First-principles data

When a C atom (in C2HF3O2; bonded to 3 F and C) of reacted CF3COOH (turned into C3H4F3O2 (with CH3 from the slab, on Si)) on amorphous SiO2 with 2.1 OSiMe3 and 2.1 OH per nm² (coverage 0.69 per nm²) is calculated with PBEsol ΔSCF on r2SCAN+rVV10 geometries (remark: not checked against measurements; one small patch, and a learned potential made the glass; the surface is metastable, as it has a lower form; other products may be lower), the chemical shift ΔEb of the carbon 1s binding energy relative to carbon bonded to 3 fluorine atoms and to carbon in CF₃COOH vapour is -2.10 eV.